Computed values

Formula & System & Method & Remark & Result \\
\hline
amorphous InGaZnO$_4$ generated with a cooling rate of 3 K/ps & Ga atom (bonded to 4 O; 3.83 Å from the defect) at interstitial H (charge -1; as H on metal; nearest metals Ga at 1.7 Å, Zn at 1.8 Å, Ga at 2.5 Å, In at 2.9 Å and In at 3.2 Å) & r2SCAN & such values missed their lab check; a learned potential made the glass; usually not the lowest form at this charge & C_Q(⁷¹Ga) 10.9 MHz; electric field gradient asymmetry parameter 0.67 \\
amorphous In-Ga-O with In:Ga = 2:1 & Ga atom (bonded to 5 O at 1.84 to 2.00 Å), defect-free, quenched sample 2 & r2SCAN & such values missed their lab check; a learned potential made the glass & C_Q(⁷¹Ga) 9.7 MHz; electric field gradient asymmetry parameter 0.63 \\
amorphous In-Ga-O with In:Ga = 1:1 & Ga atom (with a share of the trapped electrons; neighbours O at 1.92, 1.99, 2.06 and 2.16 Å; nearest metal Ga at 2.56 Å; 1.7 Å from the defect) at an O vacancy (charge 0; the missing O was bonded to 1 In and 2 Ga; nearest metals Ga at 1.7 Å, Ga at 1.7 Å, In at 2.5 Å, In at 2.9 Å and Ga at 3.2 Å) & LAK on r2SCAN geometries & such values missed their lab check; a learned potential made the glass & C_Q(⁷¹Ga) -19.7 MHz; electric field gradient asymmetry parameter 0.47 \\
Ga$_2$O$_3$ in the amorphous state & Ga atom (bonded to 5 O; 3.80 Å from the defect) at an O vacancy (charge +2; the missing O was bonded to 3 Ga; nearest metals Ga at 2.3 Å, Ga at 2.4 Å, Ga at 2.7 Å, Ga at 3.0 Å and Ga at 3.3 Å) & HSE06 on r2SCAN geometries & such values missed their lab check; a learned potential made the glass & C_Q(⁷¹Ga) -18.5 MHz \\
non-crystalline In–Ga–Zn oxide with [In]:[Ga]:[Zn] = 3:2:1 & Ga atom (bonded to 4 O; 2.60 Å from the defect) at interstitial H (charge -1; as a hydroxyl; nearest metals Ga at 2.3 Å, Zn at 2.5 Å, Ga at 2.6 Å, In at 2.8 Å and In at 2.8 Å) & HSE06 on r2SCAN geometries & such values missed their lab check; a learned potential made the glass; metals trap two of the electrons, and in HSE06 such forms are almost never as stable as charge +1; includes a lasting rearrangement of the glass & C_Q(⁷¹Ga) -21.4 MHz \\
amorphous In-Ga-O with In:Ga = 1:5 & Ga atom (bonded to 5 O; to 6 O without the defect; 2.23 Å from the defect) at an O vacancy (charge +2; the missing O was bonded to 4 Ga; nearest metals Ga at 2.2 Å, Ga at 2.2 Å, Ga at 2.5 Å, Ga at 2.7 Å and Ga at 3.5 Å) & r2SCAN & such values missed their lab check; a learned potential made the glass & C_Q(⁷¹Ga) 17.5 MHz; electric field gradient asymmetry parameter 0.47 \\
amorphous Ga-Zn-O with Ga:Zn = 5:1 & Ga atom (bonded to 4 O; to 5 O without the defect; 3.94 Å from the defect) at an O vacancy (charge 0; the missing O was bonded to 2 Ga and 2 Zn; nearest metals Zn at 1.6 Å, Ga at 1.6 Å, Zn at 2.2 Å, Ga at 2.3 Å and Ga at 3.2 Å) & LAK on r2SCAN geometries & such values missed their lab check; a learned potential made the glass & C_Q(⁷¹Ga) 20.1 MHz \\
amorphous Ga-Zn-O with Ga:Zn = 1:1 & Ga atom (bonded to 4 O at 1.81 to 1.88 Å), defect-free, quenched sample 2 & r2SCAN & such values missed their lab check; a learned potential made the glass & C_Q(⁷¹Ga) 14.5 MHz; electric field gradient asymmetry parameter 0.64 \\
non-crystalline In–Ga–Zn oxide with [In]:[Ga]:[Zn] = 2:1:1 & Ga atom (bonded to 4 O; 3.85 Å from the defect) at an O vacancy (charge +2; the missing O was bonded to 3 In and 1 Zn; nearest metals Zn at 2.1 Å, In at 2.2 Å, In at 2.8 Å, In at 2.9 Å and Ga at 3.1 Å) & r2SCAN & such values missed their lab check; a learned potential made the glass; includes a lasting rearrangement of the glass & C_Q(⁷¹Ga) 14.0 MHz; electric field gradient asymmetry parameter 0.45 \\
non-crystalline In–Ga–Zn oxide with [In]:[Ga]:[Zn] = 1:4:1 & Ga atom (bonded to 5 O; 3.90 Å from the defect) at an O vacancy (charge 0; the missing O was bonded to 1 In and 2 Ga; nearest metals Ga at 1.3 Å, Ga at 1.7 Å, In at 2.5 Å, Ga at 3.1 Å and Ga at 3.4 Å) & r2SCAN & such values missed their lab check; a learned potential made the glass & C_Q(⁷¹Ga) 7.9 MHz; electric field gradient asymmetry parameter 0.89 \\
non-crystalline In–Ga–Zn oxide with [In]:[Ga]:[Zn] = 1:3:6 & Ga atom (with a share of the trapped electrons; neighbours O at 1.87, 1.91 and 1.96 Å; nearest metal In at 2.73 Å; 4.15 Å from the defect) at interstitial H (charge -1; as a hydroxyl; nearest metals Ga at 2.4 Å, Zn at 2.6 Å, In at 2.7 Å, In at 2.7 Å and Zn at 3.0 Å) & HSE06 on r2SCAN geometries & such values missed their lab check; a learned potential made the glass; metals trap two of the electrons, and in HSE06 such forms are almost never as stable as charge +1 & C_Q(⁷¹Ga) 17.8 MHz; electric field gradient asymmetry parameter 0.63 \\
non-crystalline In–Ga–Zn oxide with [In]:[Ga]:[Zn] = 1:3:2 & Ga atom (bonded to 4 O at 1.82 to 1.86 Å) (the 2nd highest in coupling of 3 such), defect-free, quenched sample 7 & LAK on r2SCAN geometries & such values missed their lab check; a learned potential made the glass & C_Q(⁷¹Ga) -12.6 MHz \\
amorphous Ga-Zn-O with Ga:Zn = 2:1 & Ga atom (bonded to 4 O; 2.51 Å from the defect) at an O vacancy holding one H (charge +1; as H on metal; the missing O was bonded to 2 Ga and 1 Zn; nearest metals Ga at 1.8 Å, Zn at 2.0 Å, Ga at 2.5 Å, Zn at 3.1 Å and Ga at 3.3 Å) & HSE06 on r2SCAN geometries & such values missed their lab check; a learned potential made the glass & C_Q(⁷¹Ga) 43.8 MHz \\
non-crystalline In–Ga–Zn oxide with [In]:[Ga]:[Zn] = 1:2:1 & Ga atom (bonded to 4 O; 3.81 Å from the defect) at an O vacancy holding two H (charge +2; as one H on metal and a hydroxyl; the missing O was bonded to 2 In, 1 Ga and 1 Zn; nearest metals Zn at 2.0 Å, Ga at 2.1 Å, In at 2.5 Å, In at 2.9 Å and Ga at 3.2 Å) & HSE06 on r2SCAN geometries & such values missed their lab check; a learned potential made the glass & C_Q(⁷¹Ga) 15.9 MHz \\
non-crystalline In–Ga–Zn oxide with [In]:[Ga]:[Zn] = 1:1:2 & Ga atom (bonded to 4 O; 3.36 Å from the defect) at an O vacancy (charge +2; the missing O was bonded to 2 In and 2 Zn; nearest metals Zn at 2.0 Å, In at 2.4 Å, In at 2.4 Å, Zn at 3.0 Å and Ga at 3.4 Å) & LAK on r2SCAN geometries & such values missed their lab check; a learned potential made the glass; includes a lasting rearrangement of the glass & C_Q(⁷¹Ga) -19.7 MHz \\
non-crystalline In–Ga–Zn oxide with [In]:[Ga]:[Zn] = 4:2:3 & Ga atom (bonded to 4 O at 1.82 to 1.90 Å), defect-free, quenched sample 4 & LAK on r2SCAN geometries & such values missed their lab check; a learned potential made the glass & C_Q(⁷¹Ga) 17.1 MHz \\